Computed values

trigonal AlAs2In2N in #156 / LDA / mean atomic volume 21.2 Å^3/atom
monoclinic AuCs2CuSe2 in #12 / r2SCAN+D3(BJ)-ATM / E_f -0.86 eV per atom
monoclinic MoO4Y in #15 / MACE-MPA-0 (machine-learned potential) / bulk modulus B 144 GPa
tetragonal Al2GaP2Sb in #119 / TM / effective mass of electrons 0.34 m0
rhombohedral Ba3O9W2 in #166 / r²SCAN / E_f -2.92 eV per atom
Sr4Sn4AsP3 in Cm / r²SCAN / E_f -0.70 eV per atom
W2TaMo3 in P2/m / SevenNet-0 (machine-learned potential) / E_f -0.14 eV per atom
orthorhombic AgAu2Zn in #65 / SCAN+rVV10 / mean atomic volume 16.1 Å^3/atom
hexagonal B4TaZr in #191 / PET-OMAD-S (machine-learned potential) / bulk modulus B 230 GPa
orthorhombic ordered Zn0.5Cd0.5Se0.25Te0.75 in #38 / r²SCAN / E_f -0.60 eV per atom
TaMnRu2 in P4/mmm / PBEsol / magnetization M 0.96 Bohr magnetons per atom
monoclinic CuNb in #10 / PET-OMat-S (machine-learned potential) / maximum zone-centre phonon frequency ω_max of the modelled cell 261.6 cm^-1
monoclinic AuCuGa2Se2Te2 in #5 / r²SCAN / E_f -0.36 eV per atom
tetragonal AuMgZn2 in #139 / LDA / mean atomic volume 14.9 Å^3/atom
orthorhombic ordered Cs2CdSn0.5Si0.5 in #38 / r²SCAN / effective mass of electrons 0.45 m0
tetragonal ordered Ba0.5Ca0.5PtN in #115 / PBEsol / bulk modulus B 111 GPa
orthorhombic ordered AlP0.5Sb0.5 in #26, +2.4% uniaxial strain along [001], other dimensions held / r2SCAN+D3(BJ)-ATM / theoretical minimum direct band gap 1.211 eV
orthorhombic AgSSe2SrY in #63 / PBEsol / lowest q = 0 optical phonon frequency ν_opt (minus sign if imaginary) 55.00 cm^-1 / average high-frequency dielectric constant 7.621 / lattice thermal conductivity at 300 K, averaged over x, y and z 1.806 W/mK / direction-averaged lattice contribution to the thermal conductivity at 300 K with every element isotopically pure 1.817 W/mK / directionally averaged long-wavelength refractive index 2.761
trigonal CN2Ta3Zr3 in #156, on the lattice of Ta3Nb3CN2 / PBEsol / DOS within ~0.2 eV of EF 0.542 states/eV per atom
LaClBrI in R3m / rVV10 / directionally averaged hole effective mass (harmonic mean) 0.692 m0 / G_Hill 4.24 GPa / aggregate Young's modulus Y (VRH) 12.06 GPa / C11 56.15 GPa / C12 54.60 GPa
rhombohedral ordered Ca2NCl0.5I0.5 in #166, -2.4% biaxial strain in the (11-20) plane / PBEsol (remark: without LO-TO splitting) / highest optical phonon frequency at Γ 499 cm^-1
Y2CoRh2Ge in C2/m / HSE06 / bulk modulus B 141 GPa
monoclinic O8Zn2Zr3 in #12 / r²SCAN / lowest q = 0 optical phonon frequency ν_opt (minus sign if imaginary) 80.20 cm^-1 / average high-frequency dielectric constant 4.271 / directionally averaged long-wavelength refractive index 2.067
rhombohedral P2ScY in #166 / PET-OMAD-S (machine-learned potential) / G_Hill 60.42 GPa / aggregate Young's modulus Y (VRH) 148.6 GPa / C11 167.6 GPa / C12 46.58 GPa / C13 61.09 GPa / C33 150.6 GPa